First-principles data

monoclinic Ga2O3, Cr-on-Ga substitution, charge +2, spin 1/2, on the Ga site with 4 O at a mean 1.84 Å, about Cs symmetry, nucleus: Ga with 6 O at 1.91 to 2.13 Å, 3.44 Å from the atom with the most spin, mean of 2 alike by r²SCAN on HSE06 geometries (remark: the isotropic part lacks core polarization; in a test radical the isotropic part was over 25% off the all-electron value) -> ⁶⁹Ga isotropic hyperfine coupling 42.6 MHz, b(⁶⁹Ga) (axial hf term, A∥ = a + 2b) 2.25 MHz
GaAs, Ga-site vacancy, charge 0, spin 3/2, about C3v symmetry, nucleus: Ga with 4 As at 2.45 to 2.46 Å, 6.19 Å from the atom with the most spin, mean of 3 alike by r²SCAN on HSE06 geometries (remark: rough, as it's sensitive to the k-mesh; the isotropic part lacks core polarization; in a test radical the isotropic part was over 25% off the all-electron value) -> ⁶⁹Ga isotropic hyperfine coupling 5.97 MHz, b(⁶⁹Ga) (axial hf term, A∥ = a + 2b) 1.12 MHz
GaN, complex formed by a N-site vacancy and a Ga-site vacancy, charge +3, spin 3/2, about Cs symmetry, nucleus: Ga with 4 N at 1.93 to 1.94 Å, 1.94 Å from the atom with the most spin, mean of 2 alike, the higher in isotropic coupling's size of 2 such by r²SCAN on HSE06 geometries (remark: a state with opposed spins is lower; the ground state is unsure; the isotropic part lacks core polarization; in a test radical the isotropic part was over 25% off the all-electron value) -> ⁶⁹Ga isotropic hyperfine coupling -37.0 MHz, b(⁶⁹Ga) (axial hf term, A∥ = a + 2b) -0.34 MHz
InGaZnO4 [#10], complex formed by a Zn-site vacancy and a Sn-on-Ga substitution, Ga and Zn ordered in rows, charge 0, spin 1/2, about C1 symmetry, nucleus: Ga with 5 O at 1.86 to 2.18 Å, 4.46 Å from the atom with the most spin by PBEsol on HSE06 geometries (remark: this charge is never the stable one; the isotropic part lacks core polarization) -> ⁶⁹Ga isotropic hyperfine coupling -7.45 MHz, b(⁶⁹Ga) (axial hf term, A∥ = a + 2b) 0.28 MHz
GaP, complex formed by a P-site vacancy and a Ga-site vacancy, charge -3, spin 1/2, about Cs symmetry, nucleus: Ga with 3 P at 2.42 to 2.53 Å and 1 Ga at 2.82 Å, 3.46 Å from the atom with the most spin, mean of 2 alike by DD-PBE0 on HSE06 geometries (remark: the isotropic part lacks core polarization) -> ⁶⁹Ga isotropic hyperfine coupling 259 MHz, b(⁶⁹Ga) (axial hf term, A∥ = a + 2b) 9.37 MHz